Crystal  Space group  Case  Theory  Remark  Electron effective mass m* [m_0]
ZrTi2Sn2S10  C2/m  sheet, 2 layers  rVV10  -  0.53
BaPb3O4  Pm  -  r²SCAN+D3(BJ)  -  0.42
SiAsS  P-1  two-dimensional (2D) nanosheet, 2-layer slab  LDA  -  0.30
Ca2ZnNSb  P21/m  -  HSEsol  -  0.61
ordered Ga0.2Al0.8P0.2Sb0.8  Imm2  -  r²SCAN+SOC  -  0.16
InGa5Se2S4  Cm  two-dimensional (2D) nanosheet, 2-layer slab  HSE12  -  0.20
ordered Cd0.75Hg0.25S0.25Se0.75  Amm2  -  r²SCAN  -  0.06
ordered Al0.5Ga0.5PTe2Se2  P1  -  HSE06  -  0.60
ordered SnCdSTe0.25Se0.75  Fmm2  -  r²SCAN  doubtful  0.26
Ba2AuP  R3m  -  HISS+SOC  -  0.42
ordered Y3Ta0.5Nb0.5O7  C2  -  OFR2  -  1.31
In2Al2Ga2Te5Se  Cm  -  MS-B86bl  -  0.21
SnZnSSe  R3m  -  rev-vdW-DF2  doubtful  0.39
GaAlBAs3  Imm2  -  vdW-DF3-opt2  doubtful  0.13
Zr2Pt3Se10  C2/m  two-dimensional (2D) nanosheet, number of layers: 1  r²SCAN+rVV10  doubtful  0.45
ordered Hf0.5Zr0.5S1.5Se0.5  C2/m  -  LDA  -  0.51
La3AlGa4SnO14  P3  -  PBEsol  -  0.42
SrBe2PAs  I4mm  -  TASK  -  0.28
ordered Sc0.2In0.8N  I4/m  -  PBEsol  -  0.13
MgBiO3  R-3  -  LDA  -  0.73
SrCdH4F8  F222  -  LDA  -  0.61
Sr2SnTe3  C2/c  -  PBEsol  -  0.19
CaAg2S2  P-3m1  -  PBEsol  -  0.15
GaB4P4Sb  I-4  -  PBEsol  -  0.31